DFT results

(CH3)2NNH2 on the (110) surface of molybdenum precovered with 10.7 oxygen atoms per nm², surface cell area 1.12 nm² | r²SCAN+rVV10//rev-vdW-DF2 (remark: the same calculation in rev-vdW-DF2 missed its lab check on clean surfaces; the layer rearranges into a higher form than its reference, and a lower one may exist; the layer has a lower arrangement that the search missed) | adsorption energy E_ads (negative = bound) -2.12 eV | ΔΔE_ads vs. clean surface (positive = weaker binding) -0.15 eV
amorphous In-Ga oxide (In:Ga = 1:5), Ga atom (bonded to 5 O; 3.91 Å from the defect) at interstitial H (charge -1; as H on metal; nearest metals Ga at 1.6 Å, Ga at 2.1 Å, In at 2.9 Å, Ga at 3.0 Å and Ga at 3.0 Å) | HSE06 on r²SCAN geometries (remark: such values missed their lab check; a learned potential made the glass; usually not the lowest form at this charge) | quadrupole interaction constant C_Q of the ⁷¹Ga nucleus 13.9 MHz
Hf [P63/mmc], Mn on Hf's site | r2SCAN | Mn magnetic moment 3.97 μ_B | relaxation volume -6.1 Å3 | closest Mn-Hf contact 3.09 Å
monoclinic HfO2 [P21/c], Si on Hf's site next to Zr on Hf's site, charge -1, spin 1/2, about C1 symmetry, nucleus: O with 3 Hf at 2.05 to 2.15 Å, 2.75 Å from the atom with the most spin | HSE06 | Np↑ − Np↓ in the atom's PAW sphere 0.012 electrons
GaN(10-10) surface with one NH2 on every surface Ga atom and one H on every surface N atom, etch step *Ga + *NH2 + HF(g) + H2O(g) → *Ga-F + H2O(g) + NH3(g) (HF turning NH2 into NH3, with H2O as the proton's relay), 0.99 nm² surface cell | RPBE//r²SCAN+rVV10 (remark: not checked against measurements) | activation energy relative to an intermediate 0.56 eV | transition state energy ETS referenced to the free reactants -0.28 eV | reverse activation energy from an intermediate 0.20 eV
aq. reaction yielding SiH3(NH2) + Si(NH2)(SiH3)2(OP(O)(OH)2) from Si(NH2)(SiH3)2(NHSiH3) + H3PO4, pure water as a continuum only, non-dissociated solutes at 1 mol/L | LC-ωPBE-D3(BJ)/SMD//B3LYP-D4 (remark: checked against only a few measurements) | reaction free energy at 25 °C -45.6 kJ/mol
a-InGaZnO (In:Ga:Zn = 4:1:1), O atom (bonded to 3 In and 1 Zn; 2.86 Å from the defect) at an O vacancy with one H 3.5 Å away (charge -1; as H on metal; the missing O was bonded to 2 In and 1 Ga; the metals nearest to the vacant site are In at 1.7 Å, In at 1.8 Å, In at 2.1 Å, In at 3.0 Å and In at 3.6 Å) | HSE06 on r²SCAN geometries (remark: such values missed their lab check; a learned potential made the glass; it may ionize in a larger cell; metals trap two of the electrons, and in HSE06 such forms are almost never as stable as charge +1) | ¹⁷O C_Q 3.14 MHz
gas-phase RhCl3 + GeH4 ligand-exchange product complex before dissociation into RhHCl2 and GeH3Cl, 2S+1 = 1 | ωB97X-D3(BJ) (remark: a ground state's spin is unsure) | S_rel (298 K, 1 bar, separated reactants as zero) -145.9 J/(mol K)
the aqueous cleavage of the Zr-O bond of Zr(OH)F2-OZr(OH)3 (a cluster model of ZrO2) by OH⁻, 3 further explicit waters, etchant at 1 mol/L, hydrolysis | ωB97M-V/C-PCM//B3LYP-D4 (remark: this method missed its lab check; the metal has fewer neighbors than in many solids, so may react far more easily than its film; the metal may hold too few waters; ωB97M-V's barriers on metals are below measured ones; forms with a further bridge, which can be much lower, were left out) | effective activation Gibbs energy at 25 °C (maximum rise above the lowest preceding minimum, reactants included) 72.8 kJ/mol | log10 of the Eyring rate constant per bond (s⁻¹) at 25 °C and 1 M etchant 0.0
interstitial O in a non-crystalline In-Ga-Zn mixed oxide (In:Ga:Zn = 1:4:1 by moles of metal), averaged over sites | HSE06 (relaxed in HSE06) (remark: a learned potential made the glass; not checked against measurements; it may sooner change its charge at most sites; a lower hop is often missed) | lowest single-hop barrier (charge 0, the O-O bond passes to another pair of O) 1.42 eV
amorphous InZnO_x (In/Zn = 1/5), O atom (bonded to 1 In and 2 Zn at 1.94 to 2.15 Å), defect-free, melt-quenched sample 5 | LAK on r²SCAN geometries (remark: such values missed their lab check; a learned potential made the glass) | ¹⁷O C_Q 2.24 MHz
Hf-N cleavage by aqueous OH⁻ etchant on surface-oxidized Hf nitride (surface cluster model HfF3-NHHf(OH)3), 3 more waters included explicitly, 1 mol dm⁻³ etchant, proceeds by hydrolysis | PBE0-D3(BJ)/SMD//B3LYP-D4 (remark: this method missed its lab check; includes the metal's uptake of water; the metal may hold too few waters; forms with a further bridge, which can be much lower, were left out) | ΔG of the reactant complex vs. separated reactants (25 °C) -224.8 kJ/mol | G(TS) − ΣG(isolated reactants) for Hf–N bond cleavage at 25 °C -144.9 kJ/mol | product-complex free energy at 25 °C, referenced to the free reactants -242.0 kJ/mol
hydroxylated wurtzite ZnO(0001) (5.6 bridging OH/nm²), surface Zn atom (bonded to 3 O, and to N of the adsorbate; 1.3 Å below the adsorbate-free surface's top heavy atom; one of 3 alike) beside the adsorbed product of the step OH* + N2H4 → NHNH2* + H2O, adsorbed at an areal density of 0.92/nm² | r²SCAN ΔSCF on r²SCAN+rVV10 geometries (remark: the slab has an unscreened polarization field; the slab's own field lowers the top's lines by roughly 0.2 eV against the substrate's; the product may have lower forms) | Zn 2p3/2 chemical shift referenced to the substrate's own Zn 2p3/2 line 0.16 eV | initial-state term of ΔEB(Zn 2p3/2) relative to the substrate line 0.10 eV
HfSiO4 glass, reaction Hf-O + HBr → Hf-Br + H-O of one molecule with one Hf-O bond, attack at the Hf of one HfO6 unit, on a typical 2.11 Å bond whose leaving O is linked to 1 Si and 2 Hf at 92° and 135° to it | r²SCAN+rVV10 (remark: barely checked against measurements; a learned potential made the glass; probably about 0.2 eV too low, to judge by coupled cluster on molecules; the search is unsure in glasses with a metal; next to no barrier is left with zero-point energy; the attacked bond doesn't fully break) | transition-state energy above the molecule's lowest state beside the bond 0.04 eV
single Al adatom at an Mg-substituted B-type step of Al(111), with every second edge atom replaced by Mg | RPBE (remark: the same calculation in r2SCAN+rVV10 missed its lab check on metal adatoms; the added element's arrangement is assumed) | adsorption energy at the step foot, relative to the free atom (negative = bound) -2.820 eV
cubic Y2O3 [Ia-3], pair made of substitutional hafnium on the yttrium site and an yttrium vacancy, charge -1, spin 1/2, on the Y site with 6 O at a mean 2.28 Å and the Y site with 6 O at a mean 2.28 Å, about C1 symmetry, nucleus: Y with 6 O at 2.23 to 2.32 Å, 2.3 Å from the atom with the most spin | PBEsol on HSE06 geometries (remark: this charge is never the stable one) | local spin population from Voronoi analysis -0.007 electrons